Simulation summary

Q: What does DFT (LDA) give for NiPdZn10 (Imm2, no. 44) (+0.75% [010] uniaxial strain)?
A: The DOS within ~0.4 eV of EF is 0.282 states/eV per atom.